Computed values

## hexagonal La2O3, migration of the Ta interstitial, path: the lowest for long-range travel within one plane, charge +2
DFT (r2SCAN) results
remark: a rival form or path lies close; the supercell may bias an open shell's anisotropy; a doubtful electronic state; it may have changed its form; not checked against measurements
migration energy at -2% biaxial strain in the (001) plane: 2.306 eV